{"formula": "HgGaTeI", "sg": "P3m1", "xc": "HSE06+D3(BJ)", "shear modulus (Hill average) [GPa]": 15.64, "Young's modulus (Hill average) [GPa]": 39.35, "elastic constant C11 [GPa]": 61.57, "elastic constant C12 [GPa]": 15.89, "elastic constant C13 [GPa]": 14.34, "elastic constant C33 [GPa]": 38.35}
{"formula": "ZnInPSe", "sg": "R3m", "xc": "DFT-PBEsol", "shear modulus (Hill average) [GPa]": 29.35, "Young's modulus (Hill average) [GPa]": 76.45, "elastic constant C11 [GPa]": 111.1, "elastic constant C12 [GPa]": 44.93, "elastic constant C13 [GPa]": 37.64, "elastic constant C33 [GPa]": 118.0}
{"formula": "AgInS2", "sg": "C2/m", "xc": "SevenNet-l3i5 (machine-learned potential)", "shear modulus (Hill average) [GPa]": 11.93, "Young's modulus (Hill average) [GPa]": 33.17, "Poisson's ratio (Hill average)": 0.391, "longitudinal speed of sound in a polycrystal [km/s]": 3.734, "transverse speed of sound in a polycrystal [km/s]": 1.582, "elastic Debye temperature [K]": 182.2, "lab value": "AgInS2 (chalcopyrite, I-42d): Debye temperature 201 K"}
{"formula": "Mn2CoIrNi5", "sg": "Cm", "xc": "MACE-MPA-0 (machine-learned potential)", "shear modulus (Hill average) [GPa]": 93.53, "Young's modulus (Hill average) [GPa]": 238.7, "highest zone-centre vibration of the computed cell [cm⁻¹]": 238.0, "energy of mixing from Mn2Co2Ni5 and Mn2Ir2Ni5 in the C2/m structure [meV/atom]": -3.478, "Poisson's ratio (Hill average)": 0.276, "longitudinal speed of sound in a polycrystal [km/s]": 5.439}
{"formula": "Cs2PdTe2", "sg": "Pbam", "xc": "DFT-HSE06", "shear modulus (Hill average) [GPa]": 5.34, "Young's modulus (Hill average) [GPa]": 14.79, "Poisson's ratio (Hill average)": 0.383, "longitudinal speed of sound in a polycrystal [km/s]": 2.289, "transverse speed of sound in a polycrystal [km/s]": 0.995, "elastic Debye temperature [K]": 99.01}
{"formula": "In6Ga2PtO8", "sg": "Fm-3m", "xc": "DFT-PBEsol", "shear modulus (Hill average) [GPa]": 54.89, "Young's modulus (Hill average) [GPa]": 145.4, "elastic constant C11 [GPa]": 249.5, "elastic constant C12 [GPa]": 82.40, "elastic constant C44 [GPa]": 41.18, "Poisson's ratio (Hill average)": 0.325}
{"formula": "Ag3PSe4", "sg": "Pmn21", "xc": "PET-MAD-S 1.6 (machine-learned potential)", "shear modulus (Hill average) [GPa]": 13.10, "Young's modulus (Hill average) [GPa]": 35.51, "Poisson's ratio (Hill average)": 0.355, "longitudinal speed of sound in a polycrystal [km/s]": 3.195, "transverse speed of sound in a polycrystal [km/s]": 1.513, "elastic Debye temperature [K]": 174.9}
{"formula": "Ti2NiAl3", "sg": "P63/mmc", "xc": "DFT-r2SCAN", "remark": "doubtful", "shear modulus (Hill average) [GPa]": 101.5, "Young's modulus (Hill average) [GPa]": 242.7, "elastic constant C11 [GPa]": 262.8, "elastic constant C12 [GPa]": 57.35, "elastic constant C13 [GPa]": 71.23, "elastic constant C33 [GPa]": 274.4}
{"formula": "FrLuS2", "sg": "R-3m", "xc": "DFT-PBEsol", "shear modulus (Hill average) [GPa]": 29.61, "Young's modulus (Hill average) [GPa]": 73.55, "elastic constant C11 [GPa]": 87.56, "elastic constant C12 [GPa]": 23.13, "elastic constant C13 [GPa]": 26.30, "elastic constant C33 [GPa]": 102.4}
{"formula": "Cu2GeSSe2", "sg": "Cmc21", "xc": "DFT-PBEsol", "shear modulus (Hill average) [GPa]": 30.56, "Young's modulus (Hill average) [GPa]": 80.60, "Poisson's ratio (Hill average)": 0.319, "longitudinal speed of sound in a polycrystal [km/s]": 4.614, "transverse speed of sound in a polycrystal [km/s]": 2.381, "elastic Debye temperature [K]": 292.3}
{"formula": "Sn7Si5", "sg": "Cm", "xc": "PET-OMat-S (machine-learned potential)", "shear modulus (Hill average) [GPa]": 23.47, "Young's modulus (Hill average) [GPa]": 59.34, "highest zone-centre vibration of the computed cell [cm⁻¹]": 384.9, "energy of mixing from Si and Sn in the Cmcm structure [meV/atom]": 128.9, "Poisson's ratio (Hill average)": 0.264, "Vickers hardness (empirical estimate) [GPa]": 3.544}
{"formula": "Hf4ZrTi3O4", "sg": "Cm", "xc": "MACE-MPA-0 (machine-learned potential)", "shear modulus (Hill average) [GPa]": 67.98, "Young's modulus (Hill average) [GPa]": 180.6, "highest zone-centre vibration of the computed cell [cm⁻¹]": 378.5, "energy of mixing from HfTiO and HfZrO in the P2/m structure [meV/atom]": 16.42, "Poisson's ratio (Hill average)": 0.328, "longitudinal speed of sound in a polycrystal [km/s]": 5.220}
{"formula": "Pd2Ag5", "sg": "C2/m", "xc": "EAM (force field)", "shear modulus (Hill average) [GPa]": 36.50, "Young's modulus (Hill average) [GPa]": 99.05, "Poisson's ratio (Hill average)": 0.357, "longitudinal speed of sound in a polycrystal [km/s]": 3.861, "transverse speed of sound in a polycrystal [km/s]": 1.823, "elastic Debye temperature [K]": 241.1}
{"formula": "YLuCu4O8", "sg": "I-4", "xc": "SevenNet-l3i5 (machine-learned potential)", "shear modulus (Hill average) [GPa]": 53.57, "Young's modulus (Hill average) [GPa]": 144.9, "highest zone-centre vibration of the computed cell [cm⁻¹]": 596.9, "energy of mixing from YCu2O4 and LuCu2O4 in the I41/a structure [meV/atom]": 1.016, "Poisson's ratio (Hill average)": 0.352, "longitudinal speed of sound in a polycrystal [km/s]": 5.795}
{"formula": "Na6TeSeH2", "sg": "Fm-3m", "xc": "rVV10", "shear modulus (Hill average) [GPa]": 19.73, "Young's modulus (Hill average) [GPa]": 47.55, "energy of mixing from Na3TeH and Na3SeH in the Pm-3m structure [meV/atom]": 7.251, "Poisson's ratio (Hill average)": 0.205, "longitudinal speed of sound in a polycrystal [km/s]": 4.297, "transverse speed of sound in a polycrystal [km/s]": 2.618}
{"formula": "Pd8Cu", "sg": "I4/mmm", "xc": "EAM (force field)", "shear modulus (Hill average) [GPa]": 50.87, "Young's modulus (Hill average) [GPa]": 140.1, "elastic constant C11 [GPa]": 273.6, "elastic constant C12 [GPa]": 124.8, "elastic constant C13 [GPa]": 169.8, "elastic constant C33 [GPa]": 226.7}
{"formula": "Li2ZnCdAs2", "sg": "P-4m2", "xc": "PET-MAD-S 1.6 (machine-learned potential)", "shear modulus (Hill average) [GPa]": 38.34, "Young's modulus (Hill average) [GPa]": 93.27, "elastic constant C11 [GPa]": 109.8, "elastic constant C12 [GPa]": 21.46, "elastic constant C13 [GPa]": 32.97, "elastic constant C33 [GPa]": 99.08}
{"formula": "MoIr2Rh4Ga", "sg": "P4/mmm", "xc": "PET-MAD-S 1.6 (machine-learned potential)", "shear modulus (Hill average) [GPa]": 127.5, "Young's modulus (Hill average) [GPa]": 327.1, "elastic constant C11 [GPa]": 439.2, "elastic constant C12 [GPa]": 122.5, "elastic constant C13 [GPa]": 187.7, "elastic constant C33 [GPa]": 389.7}
{"formula": "La4PdAg3", "sg": "P4/mmm", "xc": "PET-OMat-S (machine-learned potential)", "shear modulus (Hill average) [GPa]": 12.17, "Young's modulus (Hill average) [GPa]": 33.87, "elastic constant C11 [GPa]": 73.63, "elastic constant C12 [GPa]": 41.16, "elastic constant C13 [GPa]": 41.83, "elastic constant C33 [GPa]": 70.90}
{"formula": "KLiTe", "sg": "P4/nmm", "xc": "DFT-PBEsol", "shear modulus (Hill average) [GPa]": 12.57, "Young's modulus (Hill average) [GPa]": 31.46, "elastic constant C11 [GPa]": 42.33, "elastic constant C12 [GPa]": 8.14, "elastic constant C13 [GPa]": 14.36, "elastic constant C33 [GPa]": 31.62}
{"formula": "Ca2SiTe2Se2", "sg": "Cmmm", "xc": "DFT-r2SCAN", "shear modulus (Hill average) [GPa]": 21.46, "Young's modulus (Hill average) [GPa]": 53.39, "highest zone-centre vibration of the computed cell [cm⁻¹]": 313.6, "Poisson's ratio (Hill average)": 0.244, "longitudinal speed of sound in a polycrystal [km/s]": 3.986, "transverse speed of sound in a polycrystal [km/s]": 2.320}
{"formula": "Heusler TiRu2Si", "xc": "SevenNet-l3i5 (machine-learned potential)", "shear modulus (Hill average) [GPa]": 54.91, "Young's modulus (Hill average) [GPa]": 154.1, "elastic constant C11 [GPa]": 331.0, "elastic constant C12 [GPa]": 233.1, "elastic constant C44 [GPa]": 59.30, "Poisson's ratio (Hill average)": 0.403}
{"formula": "MgHfPt2Sb2", "sg": "I-42d", "xc": "PET-MAD-S 1.6 (machine-learned potential)", "shear modulus (Hill average) [GPa]": 39.20, "Young's modulus (Hill average) [GPa]": 105.1, "elastic constant C11 [GPa]": 151.2, "elastic constant C12 [GPa]": 94.57, "elastic constant C13 [GPa]": 88.54, "elastic constant C33 [GPa]": 147.1}
{"formula": "Li2PbGeSe4", "sg": "I-42m", "xc": "SevenNet-l3i5 (machine-learned potential)", "shear modulus (Hill average) [GPa]": 9.05, "Young's modulus (Hill average) [GPa]": 24.41, "elastic constant C11 [GPa]": 61.87, "elastic constant C12 [GPa]": 26.87, "elastic constant C13 [GPa]": 27.88, "elastic constant C33 [GPa]": 22.17}
{"formula": "Ti3MoCo2Ge3", "sg": "Amm2", "xc": "SevenNet-0 (machine-learned potential)", "shear modulus (Hill average) [GPa]": 34.36, "Young's modulus (Hill average) [GPa]": 96.11, "highest zone-centre vibration of the computed cell [cm⁻¹]": 280.7, "Poisson's ratio (Hill average)": 0.398, "longitudinal speed of sound in a polycrystal [km/s]": 5.276, "transverse speed of sound in a polycrystal [km/s]": 2.168}
{"formula": "Cd2HgZn3Te6", "sg": "P31m", "xc": "DFT-r2SCAN", "shear modulus (Hill average) [GPa]": 18.17, "Young's modulus (Hill average) [GPa]": 47.88, "highest zone-centre vibration of the computed cell [cm⁻¹]": 170.7, "Poisson's ratio (Hill average)": 0.318, "longitudinal speed of sound in a polycrystal [km/s]": 3.348, "transverse speed of sound in a polycrystal [km/s]": 1.731}
{"formula": "Ta3WCu4Al4", "sg": "Cm", "xc": "PET-OMat-S (machine-learned potential)", "shear modulus (Hill average) [GPa]": 99.18, "Young's modulus (Hill average) [GPa]": 248.9, "Poisson's ratio (Hill average)": 0.255}
{"formula": "MgTl2SiTe3Se", "sg": "Cm", "xc": "PET-OMat-S (machine-learned potential)", "shear modulus (Hill average) [GPa]": 9.12, "Young's modulus (Hill average) [GPa]": 23.08, "highest zone-centre vibration of the computed cell [cm⁻¹]": 371.8, "energy of mixing from MgTl2SiTe4 and MgTl2SiSe4 in the I-42m structure [meV/atom]": 1.339, "Poisson's ratio (Hill average)": 0.265, "longitudinal speed of sound in a polycrystal [km/s]": 2.188}
{"formula": "W5Ir4Ni", "sg": "P4/mmm", "xc": "PET-OMat-S (machine-learned potential)", "shear modulus (Hill average) [GPa]": 159.2, "Young's modulus (Hill average) [GPa]": 406.8, "elastic constant C11 [GPa]": 607.4, "elastic constant C12 [GPa]": 104.8, "elastic constant C13 [GPa]": 207.2, "elastic constant C33 [GPa]": 486.6}
{"formula": "Co4Ni4CuRu5", "sg": "Pm", "xc": "SevenNet-0 (machine-learned potential)", "shear modulus (Hill average) [GPa]": 37.75, "Young's modulus (Hill average) [GPa]": 106.8, "highest zone-centre vibration of the computed cell [cm⁻¹]": 297.6, "energy of mixing from Co2Ni2Cu3 and Co2Ni2Ru3 in the R3m structure [meV/atom]": 55.01, "Poisson's ratio (Hill average)": 0.415, "longitudinal speed of sound in a polycrystal [km/s]": 5.053}
{"formula": "Ba6SnGeO2", "sg": "Fm-3m", "xc": "MACE-MPA-0 (machine-learned potential)", "shear modulus (Hill average) [GPa]": 23.36, "Young's modulus (Hill average) [GPa]": 59.01, "highest zone-centre vibration of the computed cell [cm⁻¹]": 272.5, "Poisson's ratio (Hill average)": 0.263, "longitudinal speed of sound in a polycrystal [km/s]": 3.676, "transverse speed of sound in a polycrystal [km/s]": 2.084}
{"formula": "Ir8Ni3", "sg": "C2/m", "xc": "MACE-MPA-0 (machine-learned potential)", "shear modulus (Hill average) [GPa]": 154.6, "Young's modulus (Hill average) [GPa]": 404.0, "Poisson's ratio (Hill average)": 0.307, "longitudinal speed of sound in a polycrystal [km/s]": 5.402, "transverse speed of sound in a polycrystal [km/s]": 2.852, "elastic Debye temperature [K]": 397.5}